Calculations on ordered ZnS<sub>0.5</sub>Se<sub>0.5</sub> [P3m1] ((0001) in-plane biaxial strain of +0.5%) with DD-RSH-CAM yield a calculated band gap of 3.1 eV. With DFT-LDA, we obtain for ZrMo2SiC4 [P3m1] (-0.5% biaxial strain in the (10-10) plane) a calculated band gap of 0.0 eV. Calculations on Sc<sub>4</sub>C<sub>2</sub>SbP [P-6m2] with HSE06 hybrid DFT yield a calculated band gap of 0.0 eV. Calculations on ordered Ge<sub>0.5</sub>Si<sub>0.5</sub>C [P-6m2] (at 1.5 gigapascals) with HSE06+D3(BJ) yield a calculated band gap of 2.1 eV. With r2SCAN meta-GGA, we obtain for PbCd2SeTe2 [Cm] (-1.5% uniaxial strain along [010]) a calculated band gap of 1.6 eV. With r2SCAN meta-GGA, we obtain for BeZn<sub>2</sub>Ge<sub>3</sub>As<sub>6</sub> [C2] a calculated band gap of 0.0 eV. Calculations on ordered LiTlS<sub>0.5</sub>Te<sub>1.5</sub> [C2] ((001) in-plane biaxial strain of -0.5%) with evGW@r2SCAN yield a calculated band gap of 1.7 eV. With DFT (PBEsol), we obtain for alpha-silver gallium oxide (at 2.5 gigapascals) a calculated band gap of 0.7 eV. Experimentally, AgGaO2 (α, delafossite, R-3m) at ambient pressure has a band gap of 2.38 eV.